Simulation summary

tetragonal ordered Si₀.₅Sn₀.₅ in No. 82
functional: AM05
electron effective mass m*: 0.13 mₑ

rhombohedral Ni₂PtSc₄Sn in No. 166
functional: WC
electronic density of states near the Fermi level (within about 0.2 eV): 0.725 states/eV per atom

rhombohedral B₆CaO₁₂Pb₂ in No. 148, -0.75% equibiaxial strain in (0001)
functional: HSE06+BSE
Eb^exc of the direct-exciton ground state: 0.843 eV
index of refraction at 589 nm (excitons included): 1.991

monoclinic Nb₂O₆Ti in No. 15
functional: r2SCAN
theoretical density: 5.536 g/cm³
mean nearest-neighbor separation: 1.999 angstrom
cell length a: 15.51 angstrom
lattice parameter b: 5.060 angstrom
c-axis lattice parameter: 5.278 angstrom
β angle of the conventional unit cell: 107.3 degrees

LiAgGa2Sn2Se8 in Imm2
functional: HSE06
theoretical density: 5.558 g/cm³
mean nearest-neighbor separation: 2.591 angstrom
cell length a: 7.691 angstrom
lattice parameter b: 7.894 angstrom
c-axis lattice parameter: 11.06 angstrom
average distance from the Ga site to its 6 nearest neighbors: 2.619 angstrom

hexagonal Ga₅PbSr₅ in No. 187
functional: PET-MAD-S 1.6 (machine-learned potential)
Hill-averaged shear modulus GH: 23.81 GPa
aggregate Young's modulus Y (VRH): 58.87 GPa
elastic stiffness c11: 65.12 GPa
elastic stiffness c12: 21.99 GPa
elastic stiffness c13: 20.46 GPa
elastic stiffness c33: 79.74 GPa

trigonal Cu₂N₂Ti in No. 164
functional: HISS
volume per atom: 10.1 A^3/atom

Sc2ZrAs3 in I4/mmm, on the lattice of Sc2TiAs3
functional: PBEsol
computed bandgap: 0.00 eV

trigonal ordered Sr₀.₂₅Ca₀.₇₅Ag in No. 156
functional: PBEsol
ΔEf: -0.17 eV atom⁻¹

hexagonal AgCu₇ in No. 187, 9 GPa
functional: vdW-DF
electronic density of states near the Fermi level (within about 0.2 eV): 0.288 states/eV per atom

monoclinic Ba₃O₆Pd₂Sr in No. 5
functional: MACE-MPA-0 (machine-learned potential)
Hill-averaged shear modulus GH: 37.12 GPa
aggregate Young's modulus Y (VRH): 96.07 GPa
νH: 0.294
speed of sound (longitudinal, polycrystalline): 4.468 km/s
polycrystalline shear wave velocity: 2.414 km/s
Debye temperature derived from elastic moduli: 308.6 K

triclinic Ba₂Na₂O₂S₄U in No. 2, +4.5% biaxial (001) strain at constant perpendicular cell length
functional: DD-r2SCANH
computed bandgap: 3.25 eV

AlB2-type HfB2 in P6/mmm, +3% uniaxial strain along [0001]
functional: TPSS
electronic density of states near the Fermi level (within about 0.2 eV): 0.100 states/eV per atom
energy relative to the unstrained structure: 11.13 meV atom⁻¹
longitudinal stress in uniaxial tension (+) or compression (−): 11.96 GPa

Heusler Co₂FeIn
functional: vdW-DF2
electronic density of states near the Fermi level (within about 0.2 eV): 0.361 states/eV per atom
avg. Fermi velocity vF: 5.413 10⁵ m/s
spin polarisation near the Fermi level: 12.56 %
maximum site-projected spin moment: 2.837 Bohr magnetons

trigonal HfS₂Se₂V in No. 164
functional: LDA
electronic density of states near the Fermi level (within about 0.2 eV): 0.419 states/eV per atom
spin polarisation near the Fermi level: 5.19 %
maximum site-projected spin moment: 0.569 Bohr magnetons
E_MCA/V (easy axis positive): -0.107 MJ/m³
orbital magnetic moment of the most magnetic element: -0.003 Bohr magnetons

B2 MnNi, +1% equibiaxial strain in (001)
functional: LDA
magnetization M: 2.09 Bohr magnetons per atom

tetragonal Co₃Fe₃MnPt in No. 99
functional: PBEsol
remark: not the ground state
bulk modulus B0: 180 GPa

tetragonal CrMoN₂ in No. 123, 9 GPa
functional: SevenNet-0 (machine-learned potential)
volume per atom: 9.5 A^3/atom

Ge2Hg2STe3 in P4/mmm
functional: SCAN
remark: doubtful: it includes the strain energy of another functional's geometry
ΔEf: -0.05 eV atom⁻¹

Y3CuSe6 in P-1, +3% uniaxial strain along [001], other dimensions held
functional: r2SCAN
electronic density of states near the Fermi level (within about 0.2 eV): 0.221 states/eV per atom
energy relative to the unstrained structure: 6.257 meV atom⁻¹
longitudinal stress in uniaxial tension (+) or compression (−): 2.471 GPa

rhombohedral I₆In₂LaNa in No. 146
functional: HSE06
ΔEf: -1.25 eV atom⁻¹

rhombohedral BiLi₂O₆Ta in No. 146, [0001], [11-20] shear strain component = +1.5%
functional: HSE06+BSE
median energy of optical transitions: 6.098 eV

Au2Sn in Fm-3m
functional: BLYP
volume per atom: 25.1 A^3/atom

tetragonal Na₄O₅Te in No. 79
functional: r2SCAN
ΔEf: -1.66 eV atom⁻¹